First-principles data

Task: estimate the GFN1-xTB (tight binding) result for GeSi5N8 (space group Pm, monoclinic) (-1% biaxial strain in the (001) plane).
Answer: strain energy per atom 2.343 meV atom⁻¹ and average in-plane stress (σxx + σyy)/2 (tensile > 0) -3.273 GPa

Task: estimate the DFT (PBE) result for In2AlN3 (space group P-3m1, trigonal) (at 2 GPa).
Answer: change in cell volume -1.054 %